{"formula": "NiAl5", "sg": "C2/m", "xc": "DFT (PBEsol)", "Debye temperature ΘD from the average sound velocity [K]": 479.5}
{"formula": "TiSi3C4", "sg": "Amm2", "xc": "DFT (PBEsol)", "Debye temperature ΘD from the average sound velocity [K]": 859.5}
{"formula": "RhCu", "sg": "I4_1/amd", "xc": "DFT (PBEsol)", "Debye temperature ΘD from the average sound velocity [K]": 391.2}
{"formula": "NaIrSe2", "sg": "R3m", "xc": "DFT (PBEsol)", "Debye temperature ΘD from the average sound velocity [K]": 209.9}
{"formula": "Au3Ag2", "sg": "C2/m", "xc": "DFT (PBEsol)", "Debye temperature ΘD from the average sound velocity [K]": 187.7}
{"formula": "Sn3CGe2", "sg": "I-4m2", "xc": "DFT (PBEsol)", "Debye temperature ΘD from the average sound velocity [K]": 273.6}
{"formula": "In3AlN3Sb", "sg": "Cm", "xc": "DFT (PBEsol)", "Debye temperature ΘD from the average sound velocity [K]": 323.0}
{"formula": "Sr4PN3", "sg": "Cm", "xc": "PET-OMAD-S (machine-learned potential)", "Debye temperature ΘD from the average sound velocity [K]": 286.7}
{"formula": "Ni2CuIn", "sg": "P4/mmm", "xc": "DFT (PBEsol)", "Debye temperature ΘD from the average sound velocity [K]": 386.8}
{"formula": "Zr10AgAu", "sg": "C2/m", "xc": "DFT (PBEsol)", "Debye temperature ΘD from the average sound velocity [K]": 223.7}
{"formula": "Lu4CS2", "sg": "Cmmm", "xc": "DFT (PBEsol)", "Debye temperature ΘD from the average sound velocity [K]": 313.1}
{"formula": "ZnIn2SiO6", "sg": "R3", "xc": "DFT (PBEsol)", "Debye temperature ΘD from the average sound velocity [K]": 466.7}
{"formula": "LaCu2Ga", "sg": "R-3m", "xc": "HSE06 hybrid DFT", "Debye temperature ΘD from the average sound velocity [K]": 254.6}
{"formula": "Ca4PAsI2", "sg": "P2/m", "xc": "DFT (PBEsol)", "Debye temperature ΘD from the average sound velocity [K]": 262.4}
{"formula": "Ba2Ag2Al", "sg": "Immm", "xc": "HSE06 hybrid DFT", "Debye temperature ΘD from the average sound velocity [K]": 158.2}
{"formula": "Ni2CuSn", "sg": "I-4m2", "xc": "DFT (PBEsol)", "Debye temperature ΘD from the average sound velocity [K]": 328.1}